Simulation summary

Q: What does GGA-PBE give for MgZnO2 [#166] (-1.5% biaxial strain in the (0001) plane, other dimensions held) (remark: without LO-TO splitting)?
A: The highest phonon wavenumber at q = 0 (without LO–TO splitting) is 539 1/cm.

Q: What does r2SCAN meta-GGA give for sperrylite (PtAs2) (remark: without LO-TO splitting)?
A: The highest phonon wavenumber at q = 0 (without LO–TO splitting) is 288 1/cm.